First-principles data

tetragonal BaSe3 (barium triselenide) [#113], (100) surface plane by r2SCAN+rVV10 -> semilocal ionisation energy 5.63 eV, semilocal electron affinity 4.31 eV
(001)-oriented orthorhombic Cs2Li2SeS surface [#51] by r2SCAN meta-GGA -> semilocal ionisation energy 2.22 eV, semilocal electron affinity -0.69 eV
(11-20)-oriented rhombohedral Li2TaVO6 surface [#146] by r2SCAN+rVV10 (remark: about 0.4 eV less on a face of like energy; a learned potential puts a cut that couldn't be used 0.21 J/m² lower) -> semilocal ionisation energy 8.12 eV, semilocal electron affinity 5.34 eV
(113)-oriented triclinic Ba4Sr4CaCd3Mo4O24 surface [#2], against: GaAs by r2SCAN meta-GGA (remark: about 1.7 eV less on a face of like energy) -> semilocal ionisation energy 6.15 eV, semilocal electron affinity 3.41 eV